DFT results

Compound; Symmetry; System; Method; Remark; Result
amorphous indium gallium oxide with an atomic In:Ga ratio of 3:1; -; "Ga atom (with a share of the trapped electrons; neighbours O at 1.85, 1.88 and 1.95 Å; nearest metal In at 2.96 Å; 3.04 Å from the defect) at interstitial H (charge -1; as a hydroxyl; nearest metals Ga at 2.3 Å, In at 2.6 Å, In at 2.8 Å, Ga at 3.0 Å and In at 3.3 Å)"; HSE06 on r2SCAN geometries; "such values missed their lab check; a learned potential made the glass; the structure isn't a minimum in HSE06; it may ionize in a larger cell; metals trap two of the electrons, and in HSE06 such forms are almost never as stable as charge +1; includes a lasting rearrangement of the glass"; "⁷¹Ga C_Q 15.3 MHz; asymmetry parameter η of the electric field gradient tensor 0.66"
otherwise H-covered Si(110); -; gain peak (mostly the Si-H stretch of SiH bonded to three Si) in the infrared difference spectrum (after less before, reacting groups only, field normal to the surface, 20 cm-1 line width) of the step SiH2Cl2(g) → SiH2Cl* + Cl* (at two bonded surface atoms (bare Si and bare Ge)), 1.3 nm² cell; r2SCAN+rVV10; the product may have lower forms; vibrational frequency in the harmonic approximation 2183 cm⁻¹
IrSi; Pnma; dissolved Mg, rich limits set by the pure elements or spontaneous vacancies, ignoring other compounds; optB86b-vdW on r2SCAN geometries; "the same calculation in r2SCAN missed its lab check; this route is in doubt"; "Q (V_Si mechanism, equilibrium, Ir-rich, from the most stable site) 3.13 eV; equilibrium Ea for Si-vacancy-assisted diffusion from the ground-state site, Si-rich 6.63 eV"
clean Ni(111); -; ordered monolayer of the thiol C6H6S (R-SH → RS* + ½ H2, R = phenyl), 3.21 molecules/nm², 1 per cell; optB88-vdW on rev-vdW-DF2 geometries; "this kind of calculation missed its lab check; such changes were mostly too negative; noisy by about 0.05 eV; a ring has leant over, and binds through its carbons"; ΔWF upon coating -1.54 eV
the gas-phase protolysis SiH2I2 + (CH3)3CNH2 → SiH2INHC(CH3)3 + HI; -; -; ωB97X-D3(BJ); -; "internuclear separation of the reacting Si–I bond in the first reactant 2.41 angstrom; Mayer bond index for the Si-I bond that reacts in the first reactant 1.18; q_Hirshfeld(Si) in the first reactant 0.24 e; internuclear distance of the reacting H–N bond in the second reactant 1.02 angstrom; Mayer bond order of the reacting H-N bond in the second reactant 0.99"
bare In0.5Ga0.5As(110); -; O atom (bonded to H and O) of intact adsorbed H2O2, coverage 0.69 per nm²; r2SCAN ΔSCF on r2SCAN+rVV10 geometries; "not checked against measurements; the alloy is an ordered stand-in; at best metastable, as a reacted form is lower"; ΔBE_i(O 1s) vs. gas-phase H2O2, O bonded to H and O 0.69 eV
V_N near the Si3N4/GaN interface on the polar faces of GaN; -; GaN side of interface 2, the N-face (000-1) of GaN facing Si3N4, 6.0 Å in, 4 Ga neighbours; r²SCAN; "one site in one model; one charge is only metastable; the same calculation in HSE06 missed its lab check"; "thermodynamic charge transition level ε(+3/+2) referenced to the GaN valence band maximum -0.11 eV; thermodynamic charge transition level ε(+3/+1) referenced to the GaN valence band maximum -0.10 eV; thermodynamic charge transition level ε(+2/+1) referenced to the GaN valence band maximum -0.09 eV; thermodynamic charge transition level ε(0/-1) referenced to the GaN valence band maximum 2.47 eV"
TaN; P-62m; cleavage on the (0001) plane, ε-phase structure, a cut that shares one atomic plane's atoms between the two sides, with N outermost on one side and Ta and N on the other; RPBE on rescaled r2SCAN geometries; "not checked against measurements; may be of another magnetic state; this cut was chosen for its relaxed work, and a flat one may break fewer bonds"; "unrelaxed cleavage energy (total for both faces) 6.85 J m-2; peak cohesive stress in unrelaxed cleavage, approximated by the stress at r2SCAN's peak-stress opening 56.3 GPa"
chd adsorbed on Rh(111) precovered with 6.0 Cl per nm²; -; 1.01 nm² cell, chd: 1,3-cyclohexadiene; rev-vdW-DF2; -; "net Bader charge of the adsorbate 0.02 e; adsorption-induced work function change -0.36 eV; highest-frequency harmonic mode of the adsorbate 3064 cm⁻¹"
amorphous indium gallium oxide with an atomic In:Ga ratio of 1:5; -; "O atom (bonded to 3 Ga; 2.48 Å from the defect) at an O vacancy holding one H (charge -1; as H on metal; the missing O was bonded to 1 In and 2 Ga; nearest metals Ga at 1.3 Å, Ga at 1.8 Å, In at 2.4 Å, Ga at 3.1 Å and Ga at 3.6 Å)"; r²SCAN; "such values missed their lab check; a learned potential made the glass; the structure isn't a minimum in HSE06; it may ionize in a larger cell; metals trap two of the electrons, and in HSE06 such forms are almost never as stable as charge +1"; "electric quadrupole coupling constant C_Q of the O-17 nucleus 5.28 MHz; asymmetry parameter η of the electric field gradient tensor 0.32"
hydroxylated m-HfO2(-111) with terminal and bridging OH coverages of 2.3 and 2.3 nm⁻²; -; "C atom (in C3H8AlO2; bonded to H, O and 2 C) of the adsorbed product of the step O-AlMe(OiPr)* + H2O → O-Al(OH)(OiPr)* + CH4 (earlier: AlMe2(OiPr) monomer binds at O-H and loses Me as CH4), at a coverage of 0.76/nm²"; r2SCAN ΔSCF on r2SCAN+rVV10 geometries; "its lab check passed, but had no case like this; the product may have lower forms"; C 1s BE (vs. E_vac of the adsorbate-free surface, one-point calibration to experiment) 291.59 eV
4H-SiC; P63mc; B on C's site next to Mg on Si's site, 4H polytype, charge 0, spin 1/2, on the hexagonal site of Si and the quasi-cubic site of C, about C1 symmetry, nucleus: Si with 4 C at 1.86 to 1.88 Å, 1.86 Å from the atom with the most spin; HSE06; "this charge is never the stable one; the isotropic part lacks core polarization"; "Si-29 contact hyperfine constant 24.8 MHz; anisotropic ²⁹Si hyperfine constant b (A∥ = a + 2b) 0.55 MHz"
an extra La atom in amorphous WO3; -; charge +3, mean over cells' lowest sites; r²SCAN; "this method missed its lab check; a learned potential made the glass"; first-neighbour distance of the La atom 2.33 angstrom
CuAl2; I4/mcm; free-standing 3.11 nm thick (110) film, 29 atomic layers, both faces Al-terminated and cut 1.35 Å above the next Al layer, with 4.9 O atoms/nm² adsorbed in an ordered layer on the top face; PBEsol on rescaled r2SCAN geometries; -; Fermi-level DOS normalized per conductor atom 0.350 states/(eV atom)
α-quartz SiO2(10-10) with 7.6 vicinal silanols per nm²; -; "C atom (bonded to 3 H and In; one of 3 alike) of intact adsorbed InMe3, coverage 0.76 per nm²"; PBEsol ΔSCF on r2SCAN+rVV10 geometries; not checked against measurements; chemical shift ΔEb of the C 1s core level relative to C with 3 H and one In as bonded neighbours in an isolated In(CH3)3 molecule -0.45 eV
self-trapped holes (a peroxide at charge +2) in amorphous Ga-Zn oxide (Ga:Zn = 5:1); -; mean value for sites at the upper edge of the valence band; HSE06 (relaxed in HSE06); "a learned potential made the glass; not checked against measurements, and a related check on crystals missed"; "(+2/0) CTL below the CBM 2.57 eV; (+2/+1) CTL below the CBM 2.28 eV; (+1/0) CTL below the CBM 2.86 eV; (+2/0) CTL above the VBM 0.89 eV; (+2/+1) CTL above the VBM 1.18 eV; (+1/0) CTL above the VBM 0.59 eV"
elementary step MoO2Cl2* → MoOCl2* + O* on the Si-terminated (110) surface of Mo3Si at a preadsorbed Si coverage of 8.9 nm⁻²; -; surface cell area 1.35 nm²; rev-vdW-DF2; "this method missed its lab check on clean surfaces' barriers; an adsorbed state may be short-lived"; forward barrier Ea,fwd, referenced to the adsorbed reactant 0.44 eV
OH-terminated α-Al2O3(0001) with a bridging-OH coverage of 15.3 per nm²; -; "reaction O-AlEt2* + OH → O-AlEt(OH)* + Et (ligand's substitution by a radical; following O-H* + AlEt3 → O-AlEt2* + C2H6; the grafted Al is bonded to one O and one OH of the surface), 1.37 nm² surface cell"; r2SCAN+rVV10; not checked against measurements; reaction energy ΔE, separated reactants → separated products -2.62 eV
the reaction HCOOH* → CHOH* + O* on Mo(110) precovered with 2.3 acac per nm²; -; 1.75 nm² cell, acac: acetylacetonate; rev-vdW-DF2; the layer has a lower arrangement that the search missed; "r(O···C) of the scissile bond in the transition structure 1.66 angstrom; abs(ν_imag) at the TS, rigid slab 177 cm⁻¹; net Bader charge on the adsorbate in the activated complex -0.90 e; change in forward activation energy on including zero-point energy -0.02 eV"
B at the bcc W Σ19(116)[1-10] STGB; -; interstitial, 1.62 solute atoms/nm²; r²SCAN; -; "nearest-neighbor B-W distance (shortest) 2.29 angstrom; B solute Bader net charge -1.15 e; grain boundary expansion relative to the clean boundary, measured along the boundary normal 0.03 angstrom"
Sr-doped monoclinic ZrO2 (P21/c) with 3.12% of cation sites doped, charge-compensating O vacancies on 1.56% of O sites and uncompensated O vacancies on a further 3.12%; -; zero stress, one Zr31SrO61 special quasirandom structure (SQS); r2SCAN+rVV10; -; "average Z*_Born(Sr) 2.56 e; average Z*_Born(Zr) 5.16 e; average Z*_Born(O) -2.67 e"
bare WC(0001), ending in W; -; ordered monolayer of the thiol C6H6S (R-SH → RS* + ½ H2, R = phenyl), 3.9 molecules/nm², 2 per cell; optB88-vdW on rev-vdW-DF2 geometries; "this kind of calculation missed its lab check; such changes were mostly too negative; noisy by about 0.05 eV; a ring has leant over, and binds through its carbons"; ΔWF upon coating -1.90 eV
amorphous HfO2 film on amorphous In2O3; -; "O vacancy with added N (charge +5; 0.4 Å into the amorphous In2O3 from the interface; nearest its centre are N at 0.0 Å, O at 1.2 Å and O at 1.3 Å) in a stack"; PBEsol on HSE06 geometries; "atoms' shifts narrowly missed their lab check; one small model of the interface; includes a wider rearrangement of the stack; an unsure alignment; atoms move off their sites; the passivant doesn't stay bonded at the defect; a lower structure may be missing"; "defect-induced initial-state Hf 4f core-level shift for one atom 3.0 Å from the defect center 0.11 eV; defect-induced initial-state O 1s core-level shift for one atom 3.3 Å from the defect center 0.70 eV; defect-induced initial-state In 3d core-level shift for one atom 3.3 Å from the defect center 0.97 eV; initial-state O 1s core-level shift (CLS) in binding energy due to the defect for a single atom at 3.4 Å from its centre (lower in value of 2 inequivalent sites there) 0.26 eV; initial-state O 1s BE shift due to the defect for the atom with the higher of 2 distinct values 3.4 Å from its center 1.27 eV; defect-induced initial-state Hf 4f core-level shift for one atom 3.4 Å from the defect center 0.46 eV"
amorphous In-Ga-Zn-O (In:Ga:Zn = 1:1:2); -; "O atom (bonded to 2 In and 1 Zn; to 2 In and 2 Zn without the defect; 2.23 Å from the defect) at an O vacancy (charge +2; the missing O was bonded to 2 In and 1 Ga; nearest metals In at 2.3 Å, In at 2.3 Å, Ga at 3.2 Å, Ga at 3.3 Å and Ga at 3.3 Å)"; HSE06 on r2SCAN geometries; "such values missed their lab check; a learned potential made the glass; includes a lasting rearrangement of the glass"; electric quadrupole coupling constant C_Q of the O-17 nucleus 6.65 MHz
indium phosphide (InP); -; interstitial hydrogen next to a phosphorus monovacancy, charge +1, spin 1/2, about Cs symmetry, nucleus: In with 4 P at 2.56 to 2.57 Å, 4.26 Å from the atom with the most spin; DD-PBE0 on HSE06 geometries; "this charge is never the stable one; the isotropic part lacks core polarization"; "isotropic hyperfine coupling constant a_iso for ¹¹⁵In 122 MHz; anisotropic ¹¹⁵In hyperfine interaction constant b (A∥ = a + 2b) 5.79 MHz"
H interstitial in amorphous In-Sn-O (In:Sn = 9:1); -; Fermi energy at EC, chemical potential set by ½H2; r²SCAN; "a learned potential made the glass; not checked against measurements"; "standard deviation among samples of the formation energy at the energetically most favorable site, charge +1 0.16 eV; sample-to-sample standard deviation of the defect formation energy at the lowest-energy site (q = -1, only hydride configurations counted at q = -1) 0.18 eV"
elementary step *N2H4 → *NH2NH + *H on Ir(211) in the presence of 1.6 adsorbed MeCp per nm²; -; surface cell area 1.82 nm²; r2SCAN+rVV10//rev-vdW-DF2; not checked against measurements; ΔEr (each adsorbed species calculated separately) -0.77 eV
an α-In2Se3-type monolayer of In2SSe2 (S-In-Se-In-Se from the bottom); -; the polar form is the one with its fourfold metal below, uniform polarization reversal at fixed lattice, starting with the fourfold metal below and sixfold above, s is the path length over all atoms; r2SCAN+rVV10; not checked against measurements; "E(s) − E(0) at s = 0.38 Å 5.8 meV per 5-atom cell; E(s) − E(0) at s = 0.77 Å 17.3 meV per 5-atom cell; E(s) − E(0) at s = 1.15 Å 24.3 meV per 5-atom cell; E(s) − E(0) at s = 1.54 Å 18.0 meV per 5-atom cell; E(s) − E(0) at s = 1.92 Å -3.5 meV per 5-atom cell; E(s) − E(0) at s = 2.3 Å -24.1 meV per 5-atom cell"
bare zinc-blende ZnS(110); -; N atom (bonded to 2 C and Si, and to Zn of the surface) of intact adsorbed SiMe3(NMe2), at a coverage of 0.82/nm²; r2SCAN on r2SCAN+rVV10 geometries; -; "ground-state partial charge on N from Bader analysis -1.45 e; Bader charge on core-ionised N, counting the hole's positive charge -1.30 e; adsorbate's uptake of Bader electrons in response to core ionisation (overstates the charge transfer) 0.19"
aluminum nitride (AlN); -; chromium incorporated on the aluminum sublattice, charge -1, spin 2, about C3v symmetry, nucleus: N with 3 Al at 1.86 Å and 1 Cr at 2.03 Å, 2.03 Å from the atom with the most spin; HSE06; -; "a_iso(¹⁴N) -2.25 MHz; axial part b of the ¹⁴N hyperfine interaction (A∥ = a_iso + 2b) -0.42 MHz; ¹⁴N nuclear quadrupole coupling constant 0.21 MHz; ηQ 0.00; Voronoi atomic spin population ρ 0.038 electrons; integrated s spin density inside the atomic PAW sphere -0.003 electrons"
TaC; Fm-3m; free-standing 0.6 nm diameter [110] nanowire, 8 atoms per repeat, as Ta4C4; r²SCAN; magnetic here, unlike the bulk, perhaps spuriously; density of states at the Fermi level 0.0896 states/(eV atom)
Si–H bond-breaking reaction of the model silicon cluster Si(SiH3)(OH)2-H with NH2O⁻ in water; -; associative attack at 1 molar etchant, with 3 more water molecules included explicitly; B3LYP-D4/C-PCM; "this method missed its lab check; a lower path may exist"; Gibbs energy change at 25 °C on going from the structure at the foot of the ωB97M-V barrier to the one at its top 82.7 kJ/mol